[r2SCAN+rVV10] KPb12MoS14 in R-3, (02-21) surface: specific surface energy = 0.47 J/m²
[r2SCAN+rVV10] As3 Bi1 Ca4 Sr12 Te10(10-3) surface in Pm: specific surface energy = 0.54 J/m²
[r2SCAN+rVV10] In1 La3 Te2(103) surface in Immm: specific surface energy = 0.69 J/m²
[r²SCAN] Mo1 Nb3 S8 Tm1(0001) surface in P6₃/mmc (remark: may be polar): specific surface energy = 0.98 J/m²